DFT results

Compound; Symmetry; Case; Functional; Atomic volume [Å^3/atom]
Ag₅CuSn₂; Pmm2; -1.2% uniaxial deformation along [100]; GGA-PBE; 18.6